Relaxed structures from a DFT study of these cases:
- an O vacancy with added N near the interface of amorphous HfO2 on amorphous In2O3
- an O vacancy near the interface of amorphous HfO2 on amorphous In2O3

They can include metastable forms and reference structures, such as a clean host or a free molecule. Learned potentials proposed many of the starting structures, and made any amorphous part.

A periodic cell (Hf40In52NO157, charge +3), relaxed in r2SCAN:
250
Lattice="11 0 0 0 11 0 0 0 26.2338" pbc="T T T"
O 7.8 3.698 0.012
O 10.881 9.497 0.034
O 9.537 7.16 0.314
Hf 7.713 8.144 0.259
O 5.841 9.433 0.273
O 0.088 4.559 0.416
Hf 5.723 5.402 0.357
In 1.901 5.696 0.537
O 4.012 6.376 0.485
In 9.826 0.263 0.633
O 1.069 0.795 0.608
O 7.72 0.921 0.73
O 2.776 3.677 0.993
O 2.839 9.642 1.131
In 5.749 0.308 1.425
In 4.333 8.216 1.412
In 0.817 2.906 1.465
O 3.803 1.252 1.602
O 6.592 7.078 1.635
O 8.672 9.366 1.679
O 9.933 1.997 1.905
In 10.757 8.306 1.946
In 7.941 2.838 2.1
O 5.633 4.541 2.136
O 1.573 7.217 2.06
In 2.163 0.121 2.485
O 6.124 1.966 2.685
In 4.221 3.025 2.735
O 1.046 4.721 2.932
O 8.277 4.67 3.124
O 0.248 10.141 3.092
O 5.669 10.112 3.243
O 1.413 1.924 3.317
O 4.317 7.426 3.385
In 7.55 9.152 3.379
In 6.502 5.907 3.493
In 10.189 5.308 3.659
In 2.394 6.387 3.791
O 10.056 7.431 3.766
In 10.331 1.395 3.934
O 8.292 1.925 4.109
O 3.537 4.469 4.197
O 7.191 7.544 4.534
O 2.729 10.505 4.51
In 6.372 0.893 4.598
O 4.369 1.948 4.674
In 1.615 3.567 4.7
O 10.468 3.383 4.798
In 4.282 8.987 4.841
O 7.931 10.381 4.987
In 0.842 9.537 5.061
O 2.284 7.988 5.284
O 6.435 4.969 5.438
In 8.323 3.553 5.487
O 1.31 5.548 5.591
O 10.777 0.425 5.708
O 9.26 5.457 5.71
In 8.98 7.483 5.693
In 4.834 3.656 5.837
In 3.247 0.809 6.147
O 6.729 2.354 6.226
O 5.148 10.631 6.168
O 1.885 2.519 6.487
O 10.409 8.841 6.501
O 4.654 7.85 6.627
In 9.058 10.527 6.678
In 10.801 4.872 7.022
In 2.653 6.678 7.012
In 6.034 6.277 7.153
O 7.59 7.828 7.247
O 4.202 5.129 7.268
O 9.682 3.036 7.436
O 4.263 2.26 7.487
In 0.381 1.53 7.557
O 1.936 10.819 7.607
In 5.778 9.272 7.846
In 6.065 1.308 7.875
O 7.468 10.715 8.089
O 1.596 4.968 8.164
O 10.153 6.433 8.295
O 10.2 0.03 8.419
In 2.991 3.539 8.508
O 7.312 5.115 8.609
In 0.412 9.177 8.584
O 1.788 7.63 8.664
O 4.784 10.884 9.019
In 8.344 7.076 9.09
O 5.843 7.59 9.127
In 8.734 3.442 9.314
O 1.578 2.082 9.406
In 2.731 0.243 9.578
O 6.68 2.34 9.612
In 0.714 6.005 9.74
O 9.593 8.784 9.722
O 10.466 4.309 9.991
In 8.711 10.764 9.982
O 4.094 4.073 10.182
In 6.079 4.448 10.188
O 1.384 9.914 10.438
O 9.388 1.769 10.617
In 5.672 0.78 10.844
O 6.793 10.003 10.875
In 0.42 2.839 11.095
In 5.85 7.971 11.128
O 7.913 7.193 11.185
O 7.855 4.249 11.302
O 3.686 0.884 11.371
O 1.635 4.72 11.511
O 0.427 7.116 11.497
O 5.703 5.819 11.833
In 9.636 8.24 11.835
In 3.627 5.157 11.94
O 3.65 7.396 11.924
In 1.903 8.604 11.924
O 9.11 10.305 12.06
In 8.358 2.567 12.353
O 6.738 1.252 12.563
O 1.037 1.573 12.832
O 10.259 3.64 12.853
In 7.608 5.765 12.869
In 0.17 5.503 12.975
In 3.172 1.902 13.068
O 5.907 8.709 13.112
O 4.466 3.464 13.185
In 7.24 10.331 13.225
O 9.387 6.78 13.449
O 0.149 8.986 13.378
In 10.471 10.949 13.46
O 3.005 9.172 13.613
O 9.271 1.624 14.029
Hf 4.364 7.718 13.99
O 3.779 5.755 14.065
O 7.256 3.893 14.192
O 1.5 4.047 14.248
Hf 0.164 2.664 14.616
O 6.268 6.462 14.654
O 8.725 9.535 14.656
O 3.731 0.892 14.809
Hf 5.271 4.382 14.829
O 0.633 6.456 14.837
In 2.239 10.364 15.075
O 0.532 0.551 15.234
Hf 10.323 8.044 15.165
O 6.924 0.552 15.277
O 5.066 9.209 15.446
Hf 8.008 2.419 15.549
Hf 2.298 5.493 15.52
O 9.734 3.753 15.625
O 1.079 8.857 15.903
O 3.545 3.839 15.969
O 3.256 7.309 16.015
N 4.293 9.961 16.022
O 5.974 2.826 16.195
O 8.968 6.554 16.181
Hf 5.061 0.991 16.439
Hf 7.011 6.858 16.548
Hf 8.144 10.347 16.519
O 9.253 1.055 16.587
O 0.925 2.546 16.628
O 5.601 5.372 16.785
O 9.76 9.116 16.902
O 6.995 8.729 17.068
Hf 9.41 4.845 17.269
O 1.761 5.158 17.412
Hf 0.101 0.897 17.489
O 8.076 3.34 17.451
Hf 2.14 8.204 17.477
O 3.432 1.103 17.599
Hf 2.567 3.203 17.691
O 6.231 0.086 17.802
Hf 6.281 4.06 18.058
O 0.367 7.312 18.075
O 7.656 5.695 18.246
O 1.02 10.218 18.24
O 4.484 3.288 18.53
O 3.349 9.312 18.629
O 8.556 10.418 18.688
O 10.603 4.495 18.791
Hf 10.057 8.792 18.928
O 1.472 1.738 19.003
O 10.043 1.645 19.072
O 5.723 7.704 19.064
Hf 6.652 9.537 19.074
O 2.81 6.935 19.24
Hf 2.804 0.147 19.363
Hf 1.127 5.872 19.419
O 8.308 7.975 19.468
O 2.217 4.008 19.631
O 6.069 4.541 20.105
Hf 0.208 2.989 20.172
Hf 7.058 6.549 20.26
Hf 4.061 8.107 20.34
O 4.915 10.108 20.286
Hf 8.919 0.624 20.447
Hf 4.171 3.536 20.53
O 10.397 10.041 20.478
O 3.846 1.537 20.619
O 7.156 1.819 20.605
O 0.07 7.5 20.554
O 7.297 10.244 21.004
O 8.506 5.203 21.097
O 0.309 4.929 21.21
O 1.921 10.727 21.222
O 9.562 2.534 21.365
O 5.425 7.06 21.415
Hf 5.681 0.642 21.579
Hf 7.461 3.547 21.772
Hf 0.785 9.118 21.805
O 3.256 4.696 21.906
O 2.667 8.1 21.869
O 1.144 2.482 21.954
Hf 9.889 6.46 22.047
O 7.886 7.502 22.029
O 5.369 2.839 22.173
O 9.251 0.215 22.45
O 4.228 0.002 22.798
O 9.994 8.524 22.761
Hf 2.433 1.055 22.877
Hf 8.096 9.591 22.91
Hf 1.39 4.42 23.011
O 6.428 4.944 22.953
O 0.744 6.502 23.113
Hf 10.195 1.84 23.324
Hf 6.373 6.928 23.373
O 6.762 0.38 23.48
O 8.147 2.895 23.52
Hf 4.465 4.412 23.564
O 6.175 8.941 23.563
O 0.759 0.64 23.826
O 2.987 2.84 23.798
O 4.495 6.481 23.818
O 1.174 9.091 23.835
Hf 2.603 7.342 23.919
O 10.772 3.717 23.969
O 9.348 6.255 24.014
O 2.535 5.245 24.476
Hf 5.017 10.33 24.564
Hf 10.484 7.933 24.784
O 8.563 9.047 24.841
O 3.103 0.451 24.913
O 3.543 8.92 24.867
O 9.334 1.248 25.06
Hf 7.39 1.865 25.12
O 5.092 3.863 25.42
In 9.465 4.734 25.432
O 6.864 6.61 25.351
O 5.487 1.12 25.604
O 1.323 7.378 25.582
Hf 1.815 10.073 25.639
In 3.59 2.262 25.885

A periodic cell (Hf40In52NO157, charge +3), relaxed in r2SCAN:
250
Lattice="11 0 0 0 11 0 0 0 26.2338" pbc="T T T"
O 10.854 9.484 0.043
O 9.465 7.107 0.244
Hf 7.659 8.16 0.239
O 5.828 9.486 0.247
Hf 5.485 5.51 0.299
O 10.939 4.574 0.458
O 3.801 6.497 0.505
In 9.786 0.228 0.642
O 1.051 0.828 0.569
In 1.73 5.717 0.744
O 7.702 0.872 0.752
O 2.691 3.697 0.992
O 2.794 9.706 1.155
In 5.709 0.356 1.401
In 0.745 2.889 1.391
In 4.308 8.303 1.447
O 3.77 1.296 1.595
O 6.423 7.228 1.647
O 8.657 9.325 1.678
O 9.891 1.976 1.886
In 10.71 8.381 1.96
In 7.926 2.881 2.057
O 5.535 4.643 2.074
O 1.507 7.344 2.152
In 2.132 0.178 2.49
O 6.094 2.042 2.638
In 4.183 3.09 2.701
O 1.036 4.827 2.888
O 8.229 4.74 3.039
O 0.191 10.232 3.106
O 5.621 10.17 3.222
O 1.369 1.987 3.279
In 6.455 5.958 3.442
O 4.253 7.494 3.419
In 7.48 9.185 3.357
In 10.139 5.348 3.59
O 10.004 7.463 3.745
In 2.359 6.478 3.841
In 10.292 1.428 3.915
O 8.259 2.003 4.087
O 3.509 4.519 4.184
O 7.148 7.576 4.518
O 2.698 10.568 4.502
In 6.353 0.96 4.558
O 4.354 1.999 4.643
O 10.442 3.446 4.735
In 1.585 3.624 4.654
In 4.248 9.052 4.857
O 7.918 10.441 4.94
In 0.82 9.617 5.071
O 2.252 8.073 5.339
O 6.414 5.011 5.395
In 8.298 3.609 5.478
O 1.311 5.598 5.584
In 8.963 7.532 5.646
O 10.742 0.495 5.705
O 9.239 5.502 5.677
In 4.807 3.71 5.811
In 3.229 0.877 6.121
O 5.133 10.687 6.148
O 6.706 2.407 6.205
O 1.86 2.577 6.45
O 10.386 8.894 6.483
O 4.649 7.898 6.622
In 9.033 10.569 6.656
In 10.79 4.938 6.985
In 2.659 6.727 7.021
In 6.042 6.325 7.109
O 7.595 7.885 7.205
O 4.205 5.179 7.255
O 9.682 3.105 7.427
In 0.36 1.594 7.538
O 4.24 2.306 7.47
O 1.918 10.87 7.575
In 6.048 1.349 7.841
In 5.783 9.319 7.821
O 1.578 5.013 8.149
O 7.463 10.764 8.072
O 10.156 6.48 8.272
O 10.192 0.088 8.4
In 2.97 3.585 8.494
O 7.326 5.153 8.574
In 0.427 9.238 8.56
O 1.793 7.681 8.658
In 8.348 7.135 9.046
O 4.786 10.919 8.989
O 5.883 7.636 9.088
In 8.734 3.495 9.316
O 1.552 2.133 9.388
In 2.728 0.296 9.534
O 6.671 2.378 9.575
In 0.712 6.061 9.719
O 9.619 8.838 9.685
O 10.442 4.394 10.032
In 8.729 10.818 9.967
In 6.055 4.465 10.115
O 4.061 4.138 10.155
O 1.417 9.957 10.42
O 9.375 1.832 10.625
In 5.681 0.803 10.807
O 6.811 10.024 10.846
In 0.384 2.89 11.088
O 7.981 7.258 11.14
In 5.863 8.007 11.091
O 3.69 0.912 11.317
O 7.818 4.26 11.303
O 1.666 4.746 11.529
O 0.513 7.169 11.477
O 5.719 5.88 11.678
In 9.731 8.292 11.786
In 3.652 5.295 11.91
In 1.979 8.694 11.943
O 3.727 7.522 11.959
O 9.169 10.337 12.037
In 8.333 2.604 12.407
O 6.75 1.24 12.513
In 7.647 5.847 12.731
O 1.018 1.676 12.817
In 3.121 2.003 12.939
O 10.221 3.726 12.881
In 0.224 5.562 12.957
O 4.419 3.553 13.065
O 6.085 8.632 13.105
In 7.327 10.323 13.154
O 0.292 9.066 13.313
O 9.449 6.854 13.423
In 10.496 10.972 13.513
O 3.155 9.288 13.661
O 9.299 1.625 14.05
O 3.862 5.875 14.083
Hf 4.479 7.867 14.082
O 7.206 3.616 14.214
O 1.439 4.192 14.325
O 6.386 6.188 14.46
O 3.78 1.002 14.649
Hf 0.115 2.774 14.624
Hf 5.285 4.238 14.748
O 0.792 6.624 14.749
O 9.028 9.621 14.656
In 2.318 10.526 15.031
O 7.031 0.391 15.114
Hf 10.402 8.072 15.139
O 0.623 0.714 15.241
Hf 2.388 5.653 15.509
O 5.386 9.302 15.534
Hf 7.974 2.279 15.601
O 9.589 3.691 15.651
N 6.633 8.795 15.815
O 3.517 3.876 15.887
O 1.05 9.078 15.886
O 3.346 7.475 16.047
Hf 5.177 0.484 16.05
O 9.014 6.405 16.132
O 5.862 2.521 16.194
Hf 7.051 6.692 16.32
Hf 8.231 10.179 16.574
O 9.29 0.891 16.662
O 0.755 2.726 16.689
O 5.644 5.238 16.652
O 3.457 10.427 16.921
O 9.685 8.806 16.992
Hf 9.313 4.752 17.319
O 6.782 8.483 17.319
Hf 0.254 0.866 17.43
O 1.852 5.231 17.422
Hf 2.326 8.641 17.398
O 7.999 3.204 17.526
O 6.408 0.026 17.569
Hf 2.516 3.303 17.556
Hf 6.17 3.896 18.01
O 0.798 7.453 18.136
O 7.552 5.642 18.195
O 2.13 1.409 18.311
O 0.98 10.153 18.348
O 4.363 3.116 18.502
O 10.581 4.59 18.799
O 8.529 10.187 18.798
Hf 10.27 8.696 19.005
O 10.402 1.524 19.176
Hf 6.491 9.782 19.159
O 3.157 8.929 19.304
Hf 1.232 5.879 19.38
Hf 2.864 0.001 19.544
O 5.84 7.949 19.549
O 2.006 3.77 19.585
O 3.203 6.104 19.694
O 8.998 7.327 19.772
O 4.917 10.818 19.879
O 6.021 4.457 20.004
Hf 7.136 6.436 20.185
Hf 0.093 3.126 20.281
Hf 8.97 0.567 20.458
Hf 4.009 3.608 20.493
O 7.182 1.787 20.57
O 0.436 7.546 20.611
Hf 4.025 7.566 20.641
O 10.395 9.98 20.553
O 3.521 1.665 20.855
O 7.174 10.27 21.037
O 0.237 5.014 21.209
O 8.389 5.162 21.242
O 9.473 2.551 21.346
O 1.876 10.718 21.265
Hf 5.616 0.793 21.6
O 5.507 6.56 21.551
Hf 7.415 3.486 21.817
Hf 9.817 6.601 21.875
Hf 0.835 9.101 21.904
O 1.013 2.526 22.011
O 3.129 4.641 21.96
O 7.805 7.616 21.964
O 5.329 2.844 22.091
O 2.753 7.994 22.133
O 9.19 0.221 22.424
O 9.979 8.56 22.733
O 4.204 10.896 22.72
Hf 2.45 1.101 22.861
Hf 8 9.576 22.914
Hf 1.264 4.499 23.077
O 6.448 4.745 23.205
O 0.552 6.5 23.236
Hf 10.173 1.822 23.336
Hf 6.565 6.756 23.41
O 6.705 0.315 23.48
O 8.136 2.743 23.496
Hf 4.411 4.416 23.593
O 6.143 8.804 23.623
O 0.752 0.591 23.772
O 2.96 2.829 23.842
O 9.071 6.297 23.863
O 1.166 9.025 23.933
O 10.678 3.712 24.023
O 4.603 6.423 24.02
Hf 2.64 7.309 24.142
O 2.502 5.239 24.474
Hf 5.012 10.294 24.542
Hf 10.439 7.879 24.754
O 8.535 9.043 24.832
O 3.11 0.44 24.86
O 3.528 8.918 24.992
O 9.335 1.162 25.055
Hf 7.398 1.823 25.147
In 9.351 4.844 25.405
O 4.963 3.88 25.48
O 6.883 6.539 25.455
O 5.467 1.126 25.577
Hf 1.782 10.124 25.641
O 1.222 7.291 25.66
In 3.541 2.258 25.888
O 7.822 3.602 26.196

A periodic cell (Hf40In52NO157, charge +3), relaxed in r2SCAN:
250
Lattice="11 0 0 0 11 0 0 0 26.2338" pbc="T T T"
O 10.887 9.512 0.013
Hf 7.736 8.161 0.247
O 5.869 9.464 0.245
O 9.554 7.172 0.292
O 0.104 4.582 0.405
Hf 5.658 5.461 0.364
O 3.973 6.447 0.519
In 9.86 0.285 0.615
O 1.093 0.81 0.605
In 1.887 5.736 0.56
O 7.751 0.927 0.732
O 2.792 3.699 0.997
O 2.85 9.654 1.127
In 5.772 0.336 1.403
In 0.835 2.929 1.462
In 4.384 8.278 1.458
O 3.821 1.266 1.592
O 6.562 7.152 1.652
O 8.681 9.363 1.683
O 9.954 2.015 1.892
In 10.741 8.331 1.942
In 7.962 2.851 2.083
O 5.626 4.58 2.131
O 1.536 7.239 2.084
In 2.173 0.134 2.478
O 6.133 1.995 2.671
In 4.225 3.044 2.73
O 1.049 4.739 2.932
O 8.291 4.697 3.084
O 0.239 10.173 3.09
O 5.66 10.117 3.209
O 1.426 1.94 3.314
O 4.296 7.454 3.413
In 7.536 9.149 3.373
In 6.527 5.913 3.49
In 10.193 5.331 3.662
In 2.388 6.409 3.798
O 10.04 7.456 3.776
In 10.34 1.401 3.92
O 8.297 1.939 4.097
O 3.535 4.478 4.201
O 7.178 7.551 4.547
O 2.714 10.52 4.516
In 6.371 0.908 4.584
O 4.378 1.951 4.669
In 1.611 3.581 4.702
O 10.466 3.392 4.788
In 4.262 9.001 4.87
O 7.909 10.39 4.982
In 0.822 9.549 5.058
O 2.266 8.007 5.3
O 6.441 4.967 5.435
In 8.335 3.546 5.499
O 1.3 5.561 5.593
O 10.76 0.441 5.709
O 9.254 5.466 5.706
In 8.969 7.494 5.706
In 4.833 3.664 5.833
In 3.239 0.822 6.152
O 6.736 2.347 6.229
O 5.129 10.631 6.178
O 1.879 2.528 6.486
O 10.391 8.861 6.507
O 4.634 7.857 6.658
In 9.039 10.542 6.676
In 10.789 4.902 7.033
In 2.644 6.692 7.017
In 6.029 6.286 7.141
O 4.198 5.139 7.265
O 7.566 7.839 7.251
O 9.675 3.058 7.439
O 4.258 2.282 7.484
In 0.371 1.542 7.554
O 1.921 10.836 7.629
In 6.052 1.323 7.883
In 5.753 9.28 7.879
O 7.449 10.723 8.1
O 1.587 4.99 8.17
O 10.12 6.455 8.307
O 10.18 0.049 8.422
In 2.987 3.562 8.513
O 7.296 5.13 8.611
In 0.4 9.204 8.601
O 1.77 7.656 8.657
O 4.762 10.912 9.033
In 8.3 7.103 9.11
O 5.858 7.618 9.177
In 8.717 3.468 9.315
O 1.569 2.103 9.401
In 2.706 0.257 9.606
O 6.66 2.358 9.621
In 0.705 6.046 9.739
O 9.571 8.804 9.723
O 10.45 4.343 9.991
In 8.675 10.779 9.977
O 4.067 4.109 10.197
In 6.053 4.471 10.185
O 1.379 9.919 10.487
O 9.367 1.787 10.615
In 5.638 0.8 10.863
O 6.749 10.013 10.909
In 0.411 2.87 11.071
O 7.893 7.226 11.218
In 5.811 8 11.199
O 7.835 4.278 11.304
O 3.655 0.883 11.409
O 1.639 4.755 11.497
O 0.445 7.155 11.5
O 5.685 5.834 11.823
In 9.639 8.248 11.829
In 3.623 5.2 11.981
O 3.667 7.474 12.028
In 1.922 8.652 12.024
O 9.08 10.305 12.045
In 8.321 2.59 12.345
O 6.712 1.271 12.565
O 1.002 1.588 12.775
O 10.245 3.67 12.84
In 0.18 5.518 12.941
In 7.591 5.784 12.872
In 3.127 1.901 13.111
O 4.433 3.457 13.191
O 5.901 8.747 13.22
In 7.247 10.348 13.236
In 10.49 0.006 13.337
O 9.391 6.787 13.449
O 0.159 9.029 13.359
O 3.011 9.219 13.802
O 9.241 1.638 13.989
O 3.812 5.79 14.103
O 7.233 3.868 14.213
O 1.539 4.012 14.225
Hf 4.384 7.789 14.155
Hf 0.129 2.699 14.572
O 6.314 6.451 14.645
O 8.739 9.474 14.665
Hf 5.248 4.335 14.839
O 0.639 6.418 14.792
O 3.603 0.839 14.86
Hf 10.309 8.016 15.132
O 6.984 0.516 15.209
O 0.411 0.609 15.153
In 2.084 10.429 15.197
Hf 7.983 2.381 15.538
Hf 2.295 5.482 15.532
O 9.721 3.736 15.626
N 4.882 9.503 15.748
O 1.083 8.731 15.833
O 3.536 3.842 15.968
O 3.295 7.262 16.088
O 5.917 2.689 16.206
O 9.018 6.537 16.224
Hf 5.092 0.771 16.313
Hf 7.037 6.806 16.516
Hf 8.169 10.317 16.512
O 9.24 1.026 16.577
O 0.942 2.54 16.6
O 5.649 5.31 16.746
O 4.082 9.68 16.699
O 6.872 8.706 16.93
O 9.81 9.1 16.929
Hf 9.399 4.789 17.29
Hf 0.137 0.931 17.419
O 8.067 3.283 17.442
O 1.728 5.111 17.413
Hf 2.162 8.285 17.46
O 1.588 10.486 17.537
O 6.328 0.031 17.718
O 3.692 1.245 17.719
Hf 2.612 3.166 17.696
Hf 6.285 4.014 18.059
O 0.482 7.368 18.099
O 7.646 5.647 18.244
O 4.434 3.516 18.571
O 8.546 10.349 18.683
O 10.591 4.493 18.815
Hf 9.979 8.659 18.931
O 10.061 1.64 19.041
O 1.478 1.681 18.991
O 5.668 7.718 19.079
Hf 6.623 9.53 19.062
O 2.727 9.177 19.236
O 2.964 6.708 19.283
Hf 2.895 0.196 19.355
Hf 1.182 5.837 19.409
O 8.225 7.931 19.423
O 2.173 3.941 19.655
O 6.12 4.51 20.129
O 4.88 10.195 20.087
Hf 0.228 2.973 20.174
O 10.574 10.033 20.228
Hf 7.024 6.507 20.282
Hf 8.922 0.624 20.376
Hf 4.012 8 20.375
O 0.047 7.447 20.532
O 3.861 1.589 20.638
O 7.181 1.806 20.553
Hf 4.17 3.584 20.558
O 7.267 10.227 20.978
O 8.513 5.204 21.098
O 0.337 4.92 21.227
O 9.557 2.534 21.337
O 1.915 10.812 21.281
Hf 5.678 0.665 21.546
O 5.44 7.003 21.463
Hf 0.847 9.13 21.731
Hf 7.487 3.53 21.756
O 3.264 4.726 21.931
O 2.655 8.039 21.916
O 1.125 2.477 21.986
Hf 9.91 6.447 22.037
O 7.899 7.511 22.003
O 5.408 2.826 22.171
O 9.342 0.16 22.327
O 10.029 8.543 22.689
O 4.252 10.978 22.76
Hf 2.438 1.052 22.901
Hf 8.105 9.592 22.878
Hf 1.389 4.417 23.04
O 6.46 4.922 22.974
O 0.713 6.482 23.175
Hf 10.207 1.828 23.295
O 6.798 0.363 23.433
Hf 6.439 6.905 23.4
O 8.176 2.857 23.494
Hf 4.487 4.421 23.587
O 6.194 8.918 23.556
O 3.007 2.857 23.805
O 1.188 9.105 23.797
O 0.777 0.667 23.888
O 4.548 6.475 23.884
Hf 2.628 7.342 23.949
O 10.76 3.704 23.976
O 9.3 6.283 23.999
O 2.548 5.258 24.495
Hf 5.046 10.326 24.541
Hf 10.502 7.947 24.741
O 8.578 9.033 24.803
O 3.141 0.448 24.906
O 3.562 8.931 24.852
O 9.33 1.163 25.001
Hf 7.424 1.859 25.109
O 5.09 3.891 25.45
In 9.475 4.771 25.428
O 6.886 6.599 25.392
O 5.517 1.133 25.571
O 1.34 7.428 25.589
Hf 1.827 10.076 25.621
In 3.6 2.267 25.886
O 7.862 3.655 26.218

A periodic cell (Hf40In52NO157, charge +3), relaxed in r2SCAN:
250
Lattice="11 0 0 0 11 0 0 0 26.2338" pbc="T T T"
O 10.868 9.494 0.028
O 9.509 7.15 0.281
Hf 7.704 8.15 0.251
O 5.829 9.462 0.26
O 0.005 4.572 0.431
Hf 5.594 5.474 0.358
O 3.901 6.444 0.534
In 9.822 0.249 0.632
O 1.063 0.822 0.575
In 1.809 5.707 0.626
O 7.724 0.887 0.734
O 2.732 3.687 0.995
O 2.804 9.671 1.135
In 5.734 0.336 1.403
In 0.777 2.906 1.427
In 4.324 8.279 1.443
O 3.784 1.27 1.595
O 6.51 7.165 1.657
O 8.662 9.348 1.685
O 9.915 1.989 1.892
In 10.72 8.337 1.935
In 7.935 2.856 2.064
O 5.589 4.591 2.123
O 1.517 7.269 2.108
In 2.141 0.147 2.478
O 6.107 2.005 2.653
In 4.195 3.054 2.715
O 1.029 4.763 2.91
O 8.245 4.686 3.117
O 0.207 10.19 3.089
O 5.633 10.137 3.223
O 1.386 1.951 3.298
O 4.27 7.464 3.411
In 7.501 9.156 3.364
In 6.474 5.933 3.482
In 10.162 5.335 3.63
In 2.366 6.427 3.813
O 10.015 7.455 3.763
In 10.308 1.404 3.918
O 8.27 1.943 4.085
O 3.512 4.489 4.191
O 7.152 7.561 4.542
O 2.693 10.528 4.506
In 6.351 0.919 4.567
O 4.351 1.964 4.653
In 1.588 3.59 4.676
O 10.444 3.408 4.772
In 4.246 9.015 4.86
O 7.898 10.398 4.967
In 0.805 9.562 5.05
O 2.246 8.024 5.316
In 8.292 3.579 5.447
O 6.405 4.988 5.426
O 1.293 5.567 5.589
O 10.744 0.45 5.704
O 9.233 5.475 5.697
In 8.952 7.502 5.683
In 4.807 3.675 5.82
In 3.219 0.835 6.131
O 6.709 2.372 6.205
O 5.118 10.649 6.165
O 1.859 2.543 6.471
O 10.376 8.866 6.497
O 4.623 7.866 6.64
In 9.022 10.55 6.662
In 10.774 4.891 7.003
In 2.629 6.702 7.024
In 6.013 6.292 7.139
O 7.565 7.845 7.242
O 4.178 5.144 7.265
O 9.671 3.053 7.433
In 0.352 1.549 7.542
O 4.239 2.278 7.471
O 1.904 10.841 7.602
In 6.039 1.319 7.846
In 5.756 9.284 7.849
O 7.439 10.728 8.079
O 1.567 4.991 8.162
O 10.129 6.459 8.276
O 10.164 0.051 8.413
In 2.966 3.56 8.488
O 7.294 5.127 8.597
In 0.38 9.203 8.569
O 1.764 7.661 8.68
O 4.755 10.9 9.005
In 8.318 7.089 9.081
O 5.83 7.598 9.128
In 8.707 3.439 9.305
O 1.551 2.107 9.39
In 2.701 0.266 9.564
O 6.67 2.344 9.585
In 0.677 6.031 9.726
O 9.573 8.799 9.726
O 10.418 4.346 9.995
In 8.678 10.772 9.976
O 4.07 4.06 10.174
In 6.054 4.45 10.161
O 1.341 9.954 10.445
O 9.377 1.773 10.638
In 5.655 0.777 10.82
O 6.772 9.998 10.848
In 0.391 2.874 11.065
In 5.838 7.982 11.129
O 7.901 7.2 11.183
O 7.826 4.242 11.289
O 3.667 0.882 11.356
O 1.623 4.728 11.5
O 0.414 7.128 11.491
O 5.688 5.825 11.799
In 9.617 8.247 11.833
In 3.617 5.17 11.923
O 3.634 7.397 11.918
In 1.896 8.606 11.885
O 9.057 10.306 12.078
In 8.321 2.579 12.372
O 6.71 1.253 12.535
O 1.032 1.599 12.777
In 7.605 5.76 12.835
O 10.244 3.657 12.859
In 3.161 1.94 13.023
In 0.178 5.513 12.97
O 5.867 8.74 13.114
O 4.475 3.47 13.159
In 10.532 0.026 13.298
O 0.12 9.03 13.346
In 7.22 10.344 13.254
O 9.391 6.771 13.438
O 2.99 9.178 13.584
O 9.27 1.616 14.02
Hf 4.342 7.726 13.989
O 3.78 5.756 14.057
O 7.268 3.865 14.194
O 1.51 4.051 14.243
Hf 0.152 2.683 14.599
O 6.282 6.457 14.577
O 8.62 9.371 14.709
O 3.689 0.877 14.759
Hf 5.278 4.379 14.808
O 0.656 6.469 14.82
In 2.179 10.404 14.977
Hf 10.308 8.044 15.137
O 6.955 0.52 15.201
O 0.491 0.58 15.16
Hf 2.308 5.495 15.531
O 5.026 9.228 15.484
Hf 8.022 2.37 15.573
O 9.733 3.707 15.669
O 1.058 8.896 15.823
O 3.563 3.832 15.952
O 3.262 7.329 15.992
N 4.225 9.927 16.1
O 5.977 2.82 16.186
O 9.035 6.518 16.182
Hf 5.059 0.993 16.325
Hf 7.066 6.848 16.448
Hf 8.136 10.263 16.533
O 9.233 0.974 16.613
O 0.958 2.526 16.594
O 5.63 5.399 16.728
O 9.784 9.054 16.954
O 6.947 8.651 17.152
Hf 9.388 4.815 17.305
O 1.8 5.125 17.425
Hf 2.183 8.388 17.382
Hf 0.144 0.904 17.462
O 8.055 3.319 17.485
O 6.337 0.136 17.621
O 3.584 1.16 17.642
Hf 2.586 3.181 17.703
Hf 6.265 4.085 18.05
O 1.314 10.314 17.998
O 0.626 7.392 18.108
O 7.615 5.732 18.216
O 4.459 3.401 18.562
O 10.627 4.496 18.777
O 8.498 10.224 18.775
O 1.486 1.72 18.966
Hf 10.136 8.692 18.981
O 3.288 9.116 18.957
O 10.057 1.591 19.057
Hf 6.5 9.757 19.086
Hf 2.903 0.155 19.395
Hf 1.224 5.842 19.429
O 5.87 7.897 19.362
O 3.102 6.486 19.494
O 2.172 3.943 19.658
O 8.895 7.432 19.766
O 4.917 10.65 20.014
O 6.129 4.541 20.102
Hf 0.214 2.97 20.163
Hf 7.11 6.492 20.287
Hf 8.921 0.593 20.441
O 10.498 10.052 20.397
Hf 4.035 7.83 20.489
O 7.189 1.825 20.587
Hf 4.133 3.64 20.555
O 0.385 7.551 20.584
O 3.675 1.696 20.781
O 7.21 10.248 21.018
O 0.295 4.959 21.178
O 8.488 5.173 21.208
O 1.967 10.735 21.199
O 9.568 2.508 21.346
O 5.429 6.792 21.504
Hf 5.655 0.78 21.601
Hf 7.478 3.53 21.813
Hf 0.846 9.157 21.833
Hf 9.886 6.566 21.903
O 1.103 2.506 21.971
O 3.223 4.738 21.954
O 7.817 7.562 22.035
O 2.742 8.114 22.009
O 5.388 2.86 22.163
O 9.246 0.184 22.403
O 9.992 8.561 22.686
Hf 2.476 1.091 22.827
O 4.24 10.952 22.753
Hf 8.035 9.587 22.907
Hf 1.336 4.459 23.02
O 6.45 4.863 23.095
O 0.687 6.506 23.144
Hf 10.216 1.813 23.298
Hf 6.431 6.86 23.421
O 6.762 0.354 23.492
O 8.186 2.828 23.518
Hf 4.442 4.422 23.615
O 6.137 8.887 23.597
O 0.784 0.583 23.735
O 2.998 2.842 23.805
O 9.277 6.276 23.914
O 1.154 9.047 23.877
O 10.764 3.683 23.995
O 4.534 6.464 23.959
Hf 2.602 7.322 24.016
O 2.506 5.238 24.488
Hf 5.005 10.318 24.558
Hf 10.462 7.899 24.738
O 8.548 9.021 24.817
O 3.108 0.456 24.875
O 3.519 8.925 24.92
O 9.355 1.163 25.027
Hf 7.422 1.816 25.121
In 9.423 4.758 25.368
O 6.882 6.57 25.416
O 5.021 3.889 25.484
O 5.484 1.133 25.587
O 1.266 7.335 25.614
Hf 1.796 10.101 25.619
In 3.562 2.259 25.885
O 7.838 3.625 26.21
